DFT results

* a single Cu adatom on Cu(111) with In in a quarter of its top layer: r2SCAN+rVV10 (remark: the added element's arrangement is assumed) shortest distance to an Cu atom at the most stable adsorption site 2.36 angstrom, had at the global-minimum site (zero at the clean surface's outermost atom) 1.01 angstrom, Bader charge at the most stable site -0.03 e, adatom local spin magnetic moment, magnitude, by Hirshfeld analysis at the energetically most favorable site 0.00 Bohr magnetons